Calculated properties

With vdW-DF3-opt2, we obtain for monoclinic scandium sulfide Sc5S6 (010) (No. 12) (film 10.9 angstroms in thickness) an electronic DOS in a window of about ±0.2 eV centered on the Fermi energy of 0.598 states/eV per atom.
With HSE, we obtain for the (100) surface of CaY2O2 (I4/mmm) (7.8 Å film) (remark: doubtful) an electronic DOS in a window of about ±0.2 eV centered on the Fermi energy of 0.496 states/eV per atom.
With HSEsol, we obtain for tetragonal Fe2Pt3Ni intermetallic (No. 123) an electronic DOS in a window of about ±0.2 eV centered on the Fermi energy of 0.433 states/eV per atom, a spin polarization ratio near the Fermi energy of -50.28 % and a maximum spin magnetic moment on a single atom of 3.502 μ_B.
Calculations on monoclinic niobium telluride Nb2Te (001) (No. 12) (film 9.5 angstroms in thickness) with GGA-PBEsol yield an electronic DOS in a window of about ±0.2 eV centered on the Fermi energy of 0.399 states/eV per atom.
With HSE12s, we obtain for the (010) face of orthorhombic La3Ir3Ga2 intermetallic (No. 63) (film 11.8 angstroms in thickness) an electronic DOS in a window of about ±0.2 eV centered on the Fermi energy of 0.426 states/eV per atom.
With DFT-LDA, we obtain for the (11-20) face of rhombohedral Ir3RhCo4 intermetallic (No. 160) (film 6.6 angstroms in thickness) an electronic DOS in a window of about ±0.2 eV centered on the Fermi energy of 1.441 states/eV per atom, a spin polarization ratio near the Fermi energy of -26.50 % and a maximum spin magnetic moment on a single atom of 1.827 μ_B.
Calculations on monoclinic hafnium zirconium molybdenum carbide HfZr2MoC4 (010) (No. 12) (film 6.4 angstroms in thickness) with v2-sregTM yield an electronic DOS in a window of about ±0.2 eV centered on the Fermi energy of 0.366 states/eV per atom.
Calculations on cubic hafnium cobalt boride Hf2Co6B (No. 225) with PBEsol+SOC yield an electronic DOS in a window of about ±0.2 eV centered on the Fermi energy of 0.765 states/eV per atom, a maximum spin magnetic moment on a single atom of 0.460 μ_B and a maximum on-site orbital magnetic moment (absolute value) of 0.028 μ_B.
With HSE, we obtain for the (311) face of cubic CaTl3 intermetallic (No. 221) (film 7.2 angstroms in thickness) an electronic DOS in a window of about ±0.2 eV centered on the Fermi energy of 0.524 states/eV per atom.
Calculations on hexagonal ordered MnAs0.5Sb0.5 (No. 187) with HISS yield an electronic DOS in a window of about ±0.2 eV centered on the Fermi energy of 0.203 states/eV per atom, a spin polarization ratio near the Fermi energy of 83.98 % and a maximum spin magnetic moment on a single atom of 4.338 μ_B.
Calculations on a sheet of CoTe (P4/nmm) (1 layer) with r²SCAN yield an electronic DOS in a window of about ±0.2 eV centered on the Fermi energy of 1.163 states/eV per atom.
Calculations on a (10-10)-cut slab of AuGa intermetallic (~10 Å thick, outermost Ga replaced by In) with DFT-LDA yield an electronic DOS in a window of about ±0.2 eV centered on the Fermi energy of 0.412 states/eV per atom.